Calculated properties

PBEsol on HSE06 geometries predicts that a Re substitutional on Si (Re_Si) in beta-silicon nitride (charge 0, spin 1/2, about Cs symmetry, nucleus: Si with 4 N at 1.69 to 1.74 Å, 3.03 Å from the atom with the most spin, mean of 2 alike) (remark: the isotropic part lacks core polarization) has a ²⁹Si isotropic hyperfine coupling constant of 2.33 MHz and an axial component b of the ²⁹Si hyperfine tensor (A∥ = a + 2b) of -0.85 MHz.
DFT-HSE06 gives a Mg substitutional on Si neighboring a vanadium substitutional on Si in 4H-silicon carbide (P6₃mc) (4H polytype, charge +1, spin 1, on the hexagonal site of Si and the quasi-cubic site of Si, about Cs symmetry, nucleus: Si with 4 C at 1.86 to 1.89 Å, 1.86 Å from the atom with the most spin, mean of 2 alike) (remark: the isotropic part lacks core polarization) a ²⁹Si isotropic hyperfine coupling constant of 11.6 MHz and an axial component b of the ²⁹Si hyperfine tensor (A∥ = a + 2b) of -0.69 MHz.
PBEsol on HSE06 geometries gives Se on Si's site next to Sn on Si's site in diamond cubic Si (Fd-3m) (charge +1, spin 1/2, about C3v symmetry, nucleus: Si with 4 Si at 2.35 to 2.36 Å, 3.87 Å from the atom with the most spin, mean of 3 alike) (remark: probably depends on the cell's size; the isotropic part lacks core polarization) a ²⁹Si isotropic hyperfine coupling constant of -5.70 MHz and an axial component b of the ²⁹Si hyperfine tensor (A∥ = a + 2b) of -0.52 MHz.